* Te-site P in free-standing 2H-WTe2 single layer: dielectric-dependent range-separated hybrid r2SCAN (remark: such values missed their lab check) E(+1/0) - E_VBM 0.11 eV, E_CBM - E(+1/0) 1.79 eV, defect level ε(+1/0) with respect to the vacuum level -5.09 eV, E(0/−1) - E_VBM 0.75 eV, E_CBM - E(0/−1) 1.16 eV, defect level ε(0/-1) with respect to the vacuum level -4.46 eV